4H-SiC (space group P63mc), Ta on C's site, 4H polytype, quasi-cubic (k) C site, charge +1, Ta relaxed off the site by DFT-PBEsol (remark: from a small supercell, whose images affect the defect strongly) => on-site force constant of Ta (softest direction) 16.4 eV/Å², on-site force constant of Ta (intermediate direction) 35.2 eV/Å², on-site force constant of Ta (stiffest direction) 35.7 eV/Å²